Computed values

Crystal, Space group, Case, Method, Remark, ZFS parameter D (spin-spin only) [MHz], Spin-spin ZFS parameter abs(ESS) [MHz]
4H-silicon carbide, -, "Zn on the Si site, 4H polytype, charge 0, spin 1, on the hexagonal site of Si, about Cs symmetry", HSE06, such values missed their lab check; not corrected for spin contamination; values under 150 MHz may be the supercell's, 1906, 38
alpha-quartz SiO2, P3221, "N on O's site, charge +1, spin 1, about C1 symmetry", HSE06, "such values missed their lab check; HSE06, which gave the structure, may spread the hole too far; not corrected for spin contamination", 49897, 263